{"formula": "Pt2 S3 Te1", "sg": "P3m1", "case": "(0001) plane strained biaxially by -1.5%", "xc": "HSE06+D3(BJ)", "remark": "doubtful: it relaxed to a cell whose proportions differ from the given one's by over 8%", "cell volume per atom [Å3/atom]": 18.1}